Calculated properties

Within HSE06 hybrid DFT, Ag6Al in R-3 is found to have a N(E) within ~0.2 eV of E_F of 0.260 states/eV per atom.